Calculated properties

the 7-cation-layer unsupported (100) slab of polar Pmn2_1 HfO₂ (indexed with a = 3.4 Å, b = 5.1 Å, c = 3.8 Å, no adsorbates) was studied in r2SCAN+rVV10 (remark: not checked against measurements; it may have no barrier to the lower form; only metastable), where its average bond distance in metal layer 1 counting inward from the surface (mean of top and bottom) equals 2.045 angstrom, its average bond distance in metal layer 2 counting inward from the surface (mean of top and bottom) equals 2.134 angstrom, its average bond distance in metal layer 3 counting inward from the surface (mean of top and bottom) equals 2.120 angstrom and its average bond distance in metal layer 4 counting inward from the surface (mean of top and bottom) equals 2.136 angstrom.
a (001)-oriented freestanding β-Ga₂O₃ (C2/m) film 6 cation layers thick (indexed on a 12.2 × 3.0 × 5.8 Å cell, 2×1 cell, with 1 × (O added as a peroxide) on each face per 37 Å² cell) was studied in r2SCAN+rVV10 (remark: not checked against measurements), where its average bond distance in metal layer 1 counting inward from the surface (mean of top and bottom) equals 1.952 angstrom, its average bond distance in metal layer 2 counting inward from the surface (mean of top and bottom) equals 1.931 angstrom and its average bond distance in metal layer 3 counting inward from the surface (mean of top and bottom) equals 1.929 angstrom.